DFT results

At the r2SCAN level, Lu2BeC2 [No. 139] shows a density of 8.93 g/cm³, an energy above competing phases of -8 meV/atom, a cohesive energy of 5.97 eV/atom and a states at Fermi level of 0.17 per eV per atom.